Compound  Case  Functional  Remark  Result
SiI2 on Mo(111)  -  rev-vdW-DF2  -  ΔE_ZPE,ads 0.02 eV; net charge of the adsorbed species by Bader analysis -0.63 e; ΔΦ (after minus before adsorption) at one adsorbate per 1.2 nm² 0.15 eV; largest harmonic frequency of the adsorbed species 294 1/cm
AlCp adsorbed on Al/Co-terminated CoAl(110)  -  rev-vdW-DF2  -  ΔE_ZPE,ads 0.04 eV; net charge of the adsorbed species by Bader analysis 0.81 e; ΔΦ (after minus before adsorption) at one adsorbate per 0.91 nm² -0.81 eV; largest harmonic frequency of the adsorbed species 3156 1/cm
SiH2I2 adsorbed on the Ni/Si-terminated NiSi(111) surface  -  rev-vdW-DF2  some starts fell apart, so it may be short-lived  ΔE_ZPE,ads 0.01 eV; net charge of the adsorbed species by Bader analysis 0.07 e; ΔΦ (after minus before adsorption) at one adsorbate per 1.16 nm² -0.60 eV; largest harmonic frequency of the adsorbed species 2184 1/cm
N(CH3)3 on Ir(111)  -  rev-vdW-DF2  -  ΔE_ZPE,ads 0.07 eV; net charge of the adsorbed species by Bader analysis 0.20 e; ΔΦ (after minus before adsorption) at one adsorbate per 1.03 nm² -1.34 eV; largest harmonic frequency of the adsorbed species 3000 1/cm
HI adsorbed on Co/Si-terminated CoSi(100)  -  rev-vdW-DF2  -  ΔE_ZPE,ads 0.04 eV; net charge of the adsorbed species by Bader analysis 0.10 e; ΔΦ (after minus before adsorption) at one adsorbate per 1.17 nm² -0.42 eV; largest harmonic frequency of the adsorbed species 2020 1/cm
surface-bound SiI4 on (10-11)-oriented hexagonal MoSi2 with silicon termination  -  rev-vdW-DF2  -  ΔE_ZPE,ads 0.01 eV; net charge of the adsorbed species by Bader analysis 0.01 e; ΔΦ (after minus before adsorption) at one adsorbate per 1.07 nm² -0.29 eV; largest harmonic frequency of the adsorbed species 389 1/cm
BH2N(C(CH3)(NCH3))(CH3) adsorbate on the Ru(10-11) slab  -  rev-vdW-DF2  -  ΔE_ZPE,ads -0.06 eV; net charge of the adsorbed species by Bader analysis -0.62 e; ΔΦ (after minus before adsorption) at one adsorbate per 0.93 nm² -1.30 eV; largest harmonic frequency of the adsorbed species 3036 1/cm
Cu(acac)2 adsorbed on Al-terminated θ-CuAl2(001)  acac: acetylacetonate  rev-vdW-DF2  a bond is so stretched that an adsorbate may be little more than its pieces  ΔE_ZPE,ads -0.08 eV; net charge of the adsorbed species by Bader analysis -3.52 e; ΔΦ (after minus before adsorption) at one adsorbate per 1.83 nm² -0.54 eV; largest harmonic frequency of the adsorbed species 3099 1/cm